Computed values

rock-salt MgSe (Fm$\bar{3}$m), -1% strain applied along the [111] axis
functional: PBEsol
total energy per atom referenced to zero strain: 0.828 meV per atom
axial stress under uniaxial loading (tensile positive): -1.039 GPa